Simulation summary

InGa2P3 in P3m1, point defect Si_Ga (site 3 of 4), 1 in 12
functional: BLYP
remark: doubtful: it includes the strain energy of another functional's geometry
substitution energy: 1.32 eV

ZrIrSn in P-62c, point defect In_Sn, 1 in 12
functional: r²SCAN
substitution energy: 0.25 eV

Nb3MoRu in C2/c, point defect W_Mo, 1 in 6
functional: r²SCAN
substitution energy: 0.31 eV

Sc3Pd2Zn7 in C2/m, Pt substituting for Pd, 1 in 6
functional: PBEsol
substitution energy: -0.27 eV

Y2Hf3Zn2 in R3m, point defect Ga_Zn (next to 4 Hf, 4 Y and 3 Zn), 1 in 8
functional: r²SCAN
substitution energy: -0.47 eV

Mg3RhAg2 in P4/mmm, point defect Mn_Mg (13-fold site), 1 in 12
functional: PBEsol
substitution energy: 0.95 eV

ordered InAs0.25Sb0.75 in P-1, point defect S_As, 1 in 4
functional: GAM
remark: doubtful: it includes the strain energy of another functional's geometry
substitution energy: -1.11 eV

L10 NiPt in P4/mmm, point defect Ag_Ni, 1 in 16
functional: r²SCAN
substitution energy: 0.86 eV